La3Pd4Ge4 (Immm), (112) surface | r2SCAN | surface energy: 1.1 J/m2
Mg3Al2Se6 (R-3m), (0001) surface | r²SCAN+rVV10 | surface energy: 0.1 J/m2
Ga2Se5 (I4/m), (211) surface | r2SCAN | surface energy: 0.3 J/m2
Ca2BeN2 (P21/c), (010) surface | r2SCAN | surface energy: 0.9 J/m2
Zr4Ga3Ge (Pmm2), (112) surface | r2SCAN | surface energy: 1.8 J/m2
Sc5As2 (C2/c), (111) surface | r2SCAN | surface energy: 1.3 J/m2
BaTe3O7 (P21/c), (011) surface | r2SCAN | surface energy: 0.3 J/m2
Ca2Au6Si3 (R-3c), (10-10) surface | r2SCAN | surface energy: 0.8 J/m2
Mg2Ag (I4/mmm), (103) surface | r2SCAN | surface energy: 0.8 J/m2
Y3Zn4Si4 (Immm), (110) surface | r2SCAN | surface energy: 1.2 J/m2
cobalt manganite (I41/amd), (103) surface | r2SCAN | surface energy: 1.2 J/m2
La2Pd3Si (R-3m), (01-12) surface | r2SCAN | surface energy: 1.0 J/m2
Lu2Mo4O15 (P21/c), (111) surface | r2SCAN | surface energy: 0.5 J/m2
CdSeO3 (Pnma), (010) surface | r²SCAN+rVV10 | surface energy: 0.7 J/m2
Bi5Fe2O12 (C2/m), (111) surface | r2SCAN | surface energy: 0.4 J/m2
Sm2CdSb4 (P-4m2), (111) surface | r2SCAN | surface energy: 0.7 J/m2
Si7C (P-43m), (211) surface | r2SCAN | surface energy: 1.2 J/m2
B8 aluminium phosphide, (10-12) surface | r2SCAN | surface energy: 0.8 J/m2
Ti3ZnO (Cmcm), (131) surface | r2SCAN | surface energy: 2.0 J/m2
TbFe2Ge2 (I4/mmm), (102) surface | r2SCAN | surface energy: 1.4 J/m2
MgZn2N2 (Ibca), (101) surface | r2SCAN | surface energy: 1.3 J/m2
eta2-CuAl (C2/m), (51-1) surface | r2SCAN | surface energy: 1.4 J/m2
Ba2CuO2I (P21/m), (210) surface | r2SCAN | surface energy: 0.3 J/m2
Mg3CdTe4 (P-43m), (331) surface | r2SCAN | surface energy: 0.5 J/m2